Computed values

| Crystal | Symmetry | Case | Theory | Remark | Result |
|---|---|---|---|---|---|
| TiNbC(10-11) surface | P3m1, #156 | top layer Nb, then C | r²SCAN | - | work function 3.90 eV |
| Sc2Ge1.3Si0.7O7 | C2/m, #12 | random-alloy phase | HSE06 | - | gaps to the conduction edge at other points (Γ) 6.58 eV |
| PbS3 | P21/m | (001) surface, ending in Pb over S, from the bulk band edges | HSE06 | - | electron affinity 3.91 eV |
| CdGaPS | R3m, #160 | F on the S site, at the chemical potential limit most favorable to the defect | r2SCAN with HSE06 band edges | further charges may be stable | formation energy with Fermi level at valence band top (charge +1) -0.53 eV; formation energy with Fermi level at valence band top (charge 0) 1.08 eV; formation energy with Fermi level at valence band top (charge -1) 2.50 eV |
| ScInF6(10-14) surface | R-3, #148 | top layer 2 F, then ScInF2 | r²SCAN | - | surface energy 0.89 J/m² |
| Sr5Ga6O14(101) surface | P2_1/c, #14 | top layer half a layer of O, then half a layer of O and O | r²SCAN | - | calculated gap at face 3.21 eV |
| Ag2Ga2SeS3 | C2, #5 | F on the Se site, at the chemical potential limit most favorable to the defect | r2SCAN with HSE06 band edges | - | formation energy with Fermi level at valence band top (charge +1) 0.18 eV; formation energy with Fermi level at valence band top (charge -1) 3.30 eV |
| C49 TiSi2 | Cmcm | dilute Y solute | r²SCAN | it replaces Ti; with a chemical potential of -1.64 eV for the replaced atom | heat of solution from its element -0.37 eV |